Computed values

When LuNa9Si4S12 [No. 5] is calculated with r2SCAN meta-GGA, the electron DOS effective mass is 3.3 m_0, the effective density of states at the conduction band edge at 300 K is 1.5e+20 per cm³, the energy distance from the lowest conduction band to the next is 0.11 eV, the m_h is 4.1 m_0, the effective hole mass for density of states calculations is 5.6 m_0 and the N_v at 300 K is 3.3e+20 per cm³.